Computed values

Fe6BSiGe in P-6 by GGA-PBEsol → magnetic moment 1.36 μB/atom